DFT results

HSE run on trigonal InHoSrCl6 in P-31c (remark: 4f levels left out) finished: calculated energy band gap = 4.51 eV
r²SCAN run on cubic Mn2CuS4 in Fd-3m finished: asymmetry parameter η of the S EFG tensor = 0.00, S quadrupolar coupling constant C_Q (absolute value) = 1.28 MHz, highest S NQR frequency = 0.639 MHz
r²SCAN+rVV10 run on trigonal CdAc6Ge2S14 in P3 finished: energy above the convex hull = 0.0 meV/atom, cohesion energy = 5.21 eV per atom, volumetric mass density = 5.84 g/cm^3, formation energy per atom including spin-orbit coupling = -1.920 eV per atom
r²SCAN run on AgVF6 in P42/mcm finished: mean atoms-in-molecules (AIM) charge on Ag = 0.95 e, mean atoms-in-molecules (AIM) charge on V = 2.61 e, mean atoms-in-molecules (AIM) charge on F = -0.59 e